{"formula": "WMo3N4", "sg": "P-3m1", "case": "Nb substituting for W, 1 in 4", "xc": "DFT (PBEsol)", "density of states within about 0.4 eV of the Fermi level [states/eV per atom]": 0.402}
{"formula": "1T-tin diselenide", "sg": "P-3m1, no. 164", "case": "sheet, 2 monolayers", "xc": "SevenNet-l3i5+D3(BJ) (machine-learned potential)", "cleavage energy [J/m²]": 0.3}
{"formula": "TiNbC2(11-20) slab", "sg": "R-3m, no. 166", "case": "4.6 Å thick", "xc": "DFT (PBE)", "remark": "doubtful: it includes the strain energy of another functional's geometry", "surface energy [J/m²]": 3.4}
{"formula": "tellurium dioxide(010) slab", "sg": "P2_12_12_1, no. 19", "case": "4.9 Å thick", "xc": "DFT (PBE)", "remark": "doubtful: it includes the strain energy of another functional's geometry", "surface energy [J/m²]": 0.5}
{"formula": "ZrTi3N4Cl4", "sg": "Cmm2, no. 35", "case": "sheet, 2 monolayers", "xc": "PET-OMat-S+D3(BJ) (machine-learned potential)", "cleavage energy [J/m²]": 0.3}
{"formula": "Ni2AuSn", "sg": "Cmcm", "case": "(001) surface, 8.6 Å film", "xc": "DFT (PBEsol)", "density of states within about 0.2 eV of the Fermi level [states/eV per atom]": 0.692}
{"formula": "HfMoN2(11-20) slab", "sg": "P-6m2, no. 187", "case": "8.8 Å thick", "xc": "r2SCAN meta-GGA", "surface energy [J/m²]": 2.3}
{"formula": "Y2ScAlN4", "sg": "R3m, no. 160", "xc": "DFT (PBE)", "calculated widest gap near the Fermi level [eV]": 0.238, "calculated gap between filled and empty levels [eV]": 0.238}
{"formula": "ordered Si0.5Ge0.5", "sg": "P1, no. 1", "case": "In substitutional on Si (site 5 of 5), 1 of 15 replaced", "xc": "MS2", "remark": "doubtful: it includes the strain energy of another functional's geometry", "substitution energy [eV]": 0.9}
{"formula": "L11 PtPd", "xc": "r2SCAN meta-GGA", "remark": "doubtful", "density of states within about 0.4 eV of the Fermi level [states/eV per atom]": 1.538}
{"formula": "α-lead dioxide(100) slab", "sg": "Pbcn, no. 60", "case": "7.6 Å thick", "xc": "DFT (PBE)", "remark": "doubtful: it includes the strain energy of another functional's geometry", "surface energy [J/m²]": 1.3}
{"formula": "W3MoGeSi7", "sg": "I4mm, no. 107", "case": "neutral Si vacancy (next to 1 Ge, 4 Si and 5 W), 24-atom host supercell, chemical potentials taken from the elemental phases", "xc": "DFT (PBE)", "formation energy [eV]": 2.5}